Simulation summary

compound & space group & functional & average electron effective mass [m₀] \\
\hline
CsSrMnI6 (cesium strontium manganese iodide) & P1, #1 & r2SCAN+U+rVV10 & 25.00 \\
As2Se2S & C2/m & r2SCAN+rVV10 & 0.21 \\
LiCdPaS4 (lithium cadmium protactinium sulfide) & Imma, #74 & DFT-r2SCAN & 7.90 \\
RbTiTe2 & C2/c & r2SCAN+rVV10 & 1.60 \\
Tl3La2AcS6 (thallium lanthanum actinium sulfide) & C2/m, #12 & r2SCAN+rVV10 & 1.50 \\
LiMg2InTe4 (lithium magnesium indium telluride) & I-42m, #121 & r2SCAN+rVV10 & 0.58 \\
Cd3AsBrCl2 & Pm, #6 & r2SCAN+rVV10 & 0.21 \\
Na2V3O7 (sodium vanadium oxide) & P-3, #147 & r2SCAN+U & 11.00 \\
ZrTi2Pd4Sb4 & I-42m & DFT-r2SCAN & 1.60 \\
LiSc2TaO6 (lithium scandium tantalum oxide) & R3, #146 & DFT-r2SCAN & 4.30 \\
RbSmTe2 & R-3m & r2SCAN+rVV10 & 0.49 \\
Cs2AgAl3F12 (cesium silver aluminum fluoride) & R-3m, #166 & DFT-r2SCAN & 0.66 \\
Na2FeS2 & Ibam & DFT-r2SCAN & 3.30 \\
RbPdRhF6 & Imma & DFT-r2SCAN & 2.50 \\
C3H5F5O2S & P2_1/c, #14 & r2SCAN+rVV10 & 3.40 \\
MnFe2Ti3P6O24 & P1, #1 & r2SCAN+U & 44.00 \\
C13H10O4 & P-1, #2 & r2SCAN+rVV10 & 5.40 \\
NaLiWF6 & C2/c & r2SCAN+U & 44.00 \\
Na2TlCO7P & P2_1/m, #11 & DFT-r2SCAN & 0.77 \\
Rb4LaAc3S8 (rubidium lanthanum actinium sulfide) & R-3m, #166 & r2SCAN+rVV10 & 0.69 \\
RbScPuBr6 (rubidium scandium plutonium bromide) & P-31c, #163 & r2SCAN+rVV10 & 14.00 \\
magnesium orthovanadate (Mg3V2O8) & Cmce, #64 & DFT-r2SCAN & 7.60 \\
C6H6N4O & P2_1/c, #14 & r2SCAN+rVV10 & 7.20 \\
La4N2Se2S & C2/m & DFT-r2SCAN & 0.98 \\